DFT results

We ran rev-vdW-DF2//r2SCAN+rVV10 on the reaction RuCpEt(CO)2 → Ru(C5H5)Et(CO)* + CO (RuCpEt(CO)2 = dicarbonyl(cyclopentadienyl)(ethyl)ruthenium) on Cu native-oxide surrogate, Cu2O(100) with 5.6 bridging OH per square nanometer (1.43 nm² periodic slab model) (remark: not checked against measurements) and found that its E(adsorbed products) − E(separated reactants) is 0.74 eV, its E(separated products) − E(separated reactants) is 1.11 eV and its desorption energy E_des of the gas-phase product is 0.37 eV.
We ran r2SCAN+rVV10 on the reaction O-H* + SiMe3Cl → O-SiMe2Cl* + CH4 (first ligand exchange) on hydroxylated α-cristobalite SiO2(101) with 4.9 single silanols per nm² (1.63 nm² simulation cell) (remark: not checked against measurements; other bonds change too) and found that its E(separated products) − E(separated reactants) is -1.52 eV, its energy of the adsorbed products relative to the separated reactants, before desorption is -1.63 eV and its desorption energy E_des (gaseous product) is 0.11 eV.
When Al–F bond cleavage (Al(CH3CH(CH2)CH3)3F* → Al(CH3CH(CH2)CH3)3* + F*) on the Al termination of γ-TiAl(110) is calculated with r2SCAN+rVV10//rev-vdW-DF2 (remark: this method puts whole depositions too far uphill; the slab's lower magnetic state isn't used), the reaction energy E_rxn, non-interacting separate adsorbates is 0.57 eV.
When the reaction Ru(tmm)(CO)3 → C7H5O3Ru* + H* (by C-H scission; Ru(tmm)(CO)3 = tricarbonyl(trimethylenemethane)ruthenium) at a full inhibitor layer of trimethoxy(propyl)silane (bound by Si(nPr)(OMe)3 → SiC5H13O2* + CH2O* + ½ H2; 2.0 per nm²) on clean Mo(110) surface (1.54 nm² periodic slab model) is calculated with r2SCAN+rVV10 (remark: not checked against measurements), the E(adsorbed products) − E(separated reactants) is -0.53 eV.
When the reaction CuO(hfac)* → CuO* + hfac* on Cu(111) (hfac: hexafluoroacetylacetonate) is calculated with r2SCAN+rVV10//rev-vdW-DF2 (remark: this method puts whole depositions too far uphill), the reaction energy E_rxn, non-interacting separate adsorbates is 0.81 eV.
We ran rev-vdW-DF2//r2SCAN+rVV10 on the etch step *AlF2 + HF(g) → *AlF2-F + H (on 1 N) (HF splitting its H-F bond) on AlN(0001), with three F for every four top Al atoms (lateral cell size: 1.00 nm²) (remark: not checked against measurements; other bonds change too; the polar slab has an unscreened field; the product isn't quite the equation's) and found that its relative energy of the product (separated reactants = 0) is -0.89 eV.
When the reaction Hf(NMe2)4 → HfC8H24N4(H2)* (in which the surface's O-H bond parts, with what it took from the surface in brackets; Hf(NMe2)4 = tetrakis(dimethylamido)hafnium) on amorphous Ta2O5 with 4.7 OH per nm² (1.27 nm² cell) is calculated with optB88-vdW//r2SCAN+rVV10 (remark: not checked against measurements; one patch of a glass that a learned potential made; the slab has a lower form), the E(adsorbed products) − E(separated reactants) is -3.21 eV.
When the reaction C2H2* → 2 CH* on Rh(111) precovered with 3.0 CHC per nm² (1.01 nm² cell) is calculated with r2SCAN+rVV10//rev-vdW-DF2 (remark: not checked against measurements; the slab's lower magnetic state isn't used), the reaction energy E_rxn, non-interacting separate adsorbates is -0.31 eV.
We ran HSE06-D3(BJ)//r2SCAN+rVV10 on the reaction N-H* + MoF6 → N-MoF5* + HF on amorphous Si2N2O with 1.7 NH2, 3.4 OH and 3.4 NH per nm² (1.18 nm² cell) (remark: not checked against measurements; its edge-sharing tetrahedra may be unusually reactive; one patch of a glass that a learned potential made; other bonds change too; the adsorbed by-product has given its proton to another atom; the slab has a lower form) and found that its E(adsorbed products) − E(separated reactants) is -1.24 eV and its desorption energy E_des of the gas-phase product is 1.06 eV.
We ran optB88-vdW//rev-vdW-DF2 on the reaction AlCl2F* → AlClF* + Cl* on Al-terminated Al3Ti(110) (remark: this method puts whole depositions too far uphill) and found that its reaction energy E_rxn, non-interacting separate adsorbates is 0.30 eV.
When the reaction CHC(O)CCO* → CHC(C)O* + CO* on Ir(211) is calculated with RPBE//rev-vdW-DF2 (remark: not checked against measurements), the reaction energy E_rxn, non-interacting separate adsorbates is -2.02 eV.
We ran rev-vdW-DF2 on the dissociation of adsorbed SiN into adsorbed N and Si on Al-terminated Al3Ta(110) (remark: not checked against measurements) and found that its reaction energy E_rxn, non-interacting separate adsorbates is 0.90 eV.
We ran r2SCAN+rVV10 on the reaction [C2H3O2]* + HfCl4 → Cl* + [C2H3O2]HfCl3* at a full inhibitor layer of acetic acid (bound by AcOH + OH* → C2H3O2* + H2O; 4.1 per nm²), less one molecule per cell, on a-MoO3 surface (4.1 OH nm⁻²) representing the native oxide of molybdenum (1.46 nm² periodic slab model) (remark: not checked against measurements; a structure isn't fully relaxed; one patch of a glass that a learned potential made; other bonds change too; the reference layer relaxed to a lower form) and found that its E(adsorbed products) − E(separated reactants) is -1.29 eV.
When the reaction chain-C6* → CCCCC* + C* on Al/Sc-terminated Al3Sc(111) (chain-C6: a chain of bare carbon atoms) is calculated with rev-vdW-DF2 (remark: not checked against measurements; an adsorbed atom has sunk below the surface), the reaction energy E_rxn, non-interacting separate adsorbates is -0.41 eV.
When the step in which adsorbed AlH(CH3)2 and adsorbed RhCl(PF3)2 react to give adsorbed AlH(CH3)2Cl and adsorbed Rh(PF3)2 on Al/Rh-terminated RhAl(110) is calculated with rev-vdW-DF2 (remark: this method puts whole depositions too far uphill; a bond is so stretched that an adsorbate may be little more than its pieces), the reaction energy E_rxn, non-interacting separate adsorbates is -0.91 eV.
When the reaction CO* → C* + O* on Al-terminated θ-CuAl2(001) precovered with 10.9 O per nm² (periodic surface cell of 1.46 square nanometres) is calculated with rev-vdW-DF2 (remark: not checked against measurements; the surface itself rearranges; the layer rearranges into a higher form than its reference, and a lower one may exist; an adsorbed state may be short-lived; the layer has a lower arrangement that the search missed; may include a further rebuilding of the surface), the reaction energy E_rxn, non-interacting separate adsorbates is -2.68 eV.
We ran optB88-vdW//rev-vdW-DF2 on Mo(NH3)F* → Mo(NH2)F* + H* on the Mo/N-terminated β-Mo2N(001) surface (remark: this method puts whole depositions too far uphill) and found that its reaction energy E_rxn, non-interacting separate adsorbates is -1.17 eV.
When dissociation of adsorbed CH3CHCH2 into adsorbed CH3CHCH and an adsorbed H atom on Si-terminated IrSi(011) (axes b < a < c) is calculated with rev-vdW-DF2 (remark: not checked against measurements), the reaction energy E_rxn, non-interacting separate adsorbates is 0.19 eV.
We ran rev-vdW-DF2 on the reaction CH2NC(CH3)NC* + O* → CHNC(CH3)NC* + OH* on Ru(10-15) (remark: not checked against measurements) and found that its reaction energy E_rxn, non-interacting separate adsorbates is 0.19 eV.
We ran r2SCAN+rVV10 on the reaction O-H* + HfCl4 → O-HfCl3* + HCl at a full inhibitor layer of butanethiol (bound by BuSH + OH* → C4H9S* + H2O; 5.2 per nm²) on amorphous InGaZnO4 with 6.9 OH/nm² (1.16 nm² periodic slab model) (remark: not checked against measurements; one patch of a glass that a learned potential made; the slab has a lower form) and found that its E(separated products) − E(separated reactants) is -0.61 eV.
We ran RPBE//rev-vdW-DF2 on CH3NH2* dissociation to CH2NH2* and H* on NiSi(010) with mixed Ni/Si termination (indexed with b < a < c) (remark: not checked against measurements) and found that its reaction energy E_rxn, non-interacting separate adsorbates is -0.19 eV.
We ran optB88-vdW//r2SCAN+rVV10 on the reaction [C4H10O3Si]H* + HfCp(NMe2)3 → [C4H10O3Si]Hf(C5H5)(NMe2)2* + HNMe2 (HfCp(NMe2)3 = (cyclopentadienyl)tris(dimethylamido)hafnium) at a full inhibitor layer of butyltrihydroxysilane (bound by Si(nBu)(OH)3 + NH2* → SiC4H11O3* + NH3; 3.4 per nm²) on amorphous Si3N4 with 4.3×10¹⁴ cm⁻² NH2 and 4.3×10¹⁴ cm⁻² NH (1.16 nm² periodic slab model) (remark: not checked against measurements; its edge-sharing tetrahedra may be unusually reactive; one patch of a glass that a learned potential made; the slab has a lower form) and found that its E(adsorbed products) − E(separated reactants) is -0.56 eV.
When the reaction Ta(NtBu)(NMe2)3 → C10H26N4Ta* + H* (by C-H scission; Ta(NtBu)(NMe2)3 = (tert-butylimido)tris(dimethylamido)tantalum) on clean W(110) surface (1.13 nm² periodic slab model) is calculated with r2SCAN+rVV10 (remark: not checked against measurements), the E(adsorbed products) − E(separated reactants), with the surface annealed is -5.89 eV.
When the reaction AlMe2(OiPr) → AlMe(OiPr)* + Me* (AlMe2(OiPr) = isopropoxodimethylaluminium) on amorphous HfO2 with 6.7 OH/nm² (1.19 nm² periodic slab model) is calculated with ωB97M-V//r2SCAN+rVV10 (remark: not checked against measurements; one patch of a glass that a learned potential made), the E(adsorbed products) − E(separated reactants) is -2.37 eV.